amorphous InGaZnO4 (cooled at 3 K/ps), In atom (neighbours O at 2.07, 2.10, 2.18, 2.20 and 2.21 Å; nearest metal Zn at 2.98 Å; 4.49 Å from the defect) at an O vacancy (charge +1; the missing O was bonded to 1 In, 1 Ga and 2 Zn; nearest metals Ga at 1.8 Å, Zn at 1.9 Å, In at 2.5 Å, Zn at 2.8 Å and Ga at 3.6 Å); r2SCAN meta-GGA (remark: a learned potential made the glass; it may ionize in a larger cell; this form is never the stable one in HSE06); site-projected s spin magnetisation (PAW sphere): 0.005 electrons; p spin population ρp inside the atom's PAW sphere: 0.002 electrons; d-projected spin population within the atomic PAW sphere: 0.001 electrons